With HSE06 on r2SCAN geometries, we obtain for a Zn atom (bonded to 4 O; to 5 O without the defect; 2.24 Å from the defect) at an O vacancy (charge 0; the missing O was bonded to 1 In and 3 Zn; nearest metals In at 1.5 Å, Zn at 2.0 Å, Zn at 2.1 Å, Zn at 2.2 Å and Ga at 3.9 Å) in InGaZnO4 (amorphous) (remark: such values missed their lab check; a learned potential made the glass) a C_Q (e²qQ/h) of ⁶⁷Zn of -16.2 MHz.